compound & theory & D(E) averaged from about 0.2 eV below to about 0.2 eV above E$_{F}$ [states/eV per atom] & mean carrier speed at the Fermi energy [10⁵ m/s] \\
\hline
4H hexagonal Ag & PW91 & 0.278 & 13.65 \\